Calculated properties

* Ru(0001) with a quarter monolayer of atomic oxygen adsorbed at hcp hollows in a (2×2) arrangement, Cl atom (bonded to 3 Ru of the surface) of the adsorbed product of the step MoO2Cl2 → MoO2Cl* + Cl*, adsorbate coverage of 0.99 per nm²: RPBE ΔSCF on r2SCAN+rVV10 geometries (remark: not checked against measurements; the product may have lower forms) Cl 2p3/2 binding energy shift relative to Cl bonded to Mo in gas-phase MoO2Cl2 (work function of the adsorbate-free surface added) -2.77 eV
* silanol-terminated SiO2 (α-cristobalite, (101) face) with 4.9 single ≡Si–OH sites per nm², Cl atom (in CH3Cl3MoO; bonded to Mo; accepting an H bond from O; one of 3 alike) of the adsorbed product of the step O-MoCl4* + MeOH → O-MoCl3(OMe)* + HCl (earlier: MoCl5 binds at O-H and loses Cl as HCl), adsorbate coverage of 0.61 per nm²: r2SCAN ΔSCF on r2SCAN+rVV10 geometries (remark: not checked against measurements; the product may have lower forms) Cl 2p3/2 binding energy shift relative to Cl bonded to H in gas-phase HCl -2.91 eV, Cl 2p3/2 initial-state shift vs. H-bound Cl in HCl(g) -0.40 eV, final-state contribution to the Cl 2p3/2 core-level shift relative to Cl bonded to H in gas-phase HCl -2.51 eV
* bare, unpassivated NiSi(010) (space group No. 62, Pnma setting, b shortest), Cl atom (bonded to Si of the surface) of reacted SiH3Cl (split into SiH3 (on Ni and Si) and Cl (on Si)), adsorbate coverage of 0.89 per nm²: PBEsol ΔSCF on r2SCAN+rVV10 geometries (remark: not checked against measurements; the thin slab distorts; the surface is metastable, as it has a lower form; other products may be lower) Cl 2p3/2 binding energy shift relative to Cl bonded to Si in gas-phase SiH3Cl (work function of the adsorbate-free surface added) -2.77 eV
* hydroxyl-covered anatase TiO2(001) with a terminal OH density of 4.7 × 10¹⁴ cm⁻², Cl atom (in Cl3Ti; bonded to Ti, and to Ti of the surface) of the adsorbed product of the step O-H* + TiCl4 → O-TiCl3* + HCl, adsorbate coverage of 0.78 per nm²: r2SCAN ΔSCF on r2SCAN+rVV10 geometries (remark: not checked against measurements; the real surface's full reconstruction is left out; the product may have lower forms) Cl 2p3/2 binding energy shift relative to Cl bonded to Ti in gas-phase TiCl4 -1.84 eV, Cl 2p3/2 initial-state shift vs. Ti-bound Cl in TiCl4(g) -0.56 eV, final-state contribution to the Cl 2p3/2 core-level shift relative to Cl bonded to Ti in gas-phase TiCl4 -1.28 eV
* bare Ir(111), Cl atom (in Cl2Si; bonded to Si) of reacted Si2Cl6 (split into Cl2Si (on Ir), Cl3Si (on Ir) and Cl (on Ir)), coverage 0.98 per nm²: RPBE ΔSCF on r2SCAN+rVV10 geometries (remark: not checked against measurements; other products may be lower) Cl 2p3/2 binding energy shift relative to Cl bonded to Si in gas-phase Si2Cl6 (work function of the adsorbate-free surface added) -2.13 eV
* TiN(111) with a complete NH monolayer at the would-be N positions, Cl atom (in Cl3Ti; bonded to Ti; accepting an H bond from N; Cl-Ti 2.43 Å) of the adsorbed product of the step N-H* + TiCl4 → N-TiCl3* + HCl, adsorbate coverage of 1.08 per nm²: PBEsol ΔSCF on r2SCAN+rVV10 geometries (remark: not checked against measurements; an idealized termination; the product may have lower forms) Cl 2p3/2 binding energy shift relative to Cl bonded to Ti in gas-phase TiCl4 (work function of the adsorbate-free surface added) -5.92 eV
* amorphous Al2O3 with 7.2 OH groups/nm², Cl atom (in Cl2HSi; bonded to Si; one of 2 alike) of reacted SiHCl3 (split into Cl2H2OSi (with OH from the slab, with no bond to the surface) and Cl (on Al)), adsorbate coverage of 0.90 per nm²: HSE06 ΔSCF on r2SCAN+rVV10 geometries (remark: not checked against measurements; one small patch, and a learned potential made the glass; the surface is metastable, as it has a lower form; other products may be lower) Cl 2p3/2 binding energy shift relative to Cl bonded to Si in gas-phase SiHCl3 -1.40 eV
* amorphous HfO2 with 6.7 OH groups/nm², Cl atom (bonded to Al; accepting an H bond from O; one of 2 alike) of intact adsorbed AlCl3, adsorbate coverage of 0.84 per nm²: PBEsol ΔSCF on r2SCAN+rVV10 geometries (remark: not checked against measurements; one small patch, and a learned potential made the glass; a bond of the surface opens) Cl 2p3/2 binding energy shift relative to Cl bonded to Al in gas-phase AlCl3 -2.32 eV